Calculated properties

compound	symmetry	functional	formation energy per atom [eV atom⁻¹]
Ca2Zn4B4ON	Cmmm	DFT-HSE06	-0.4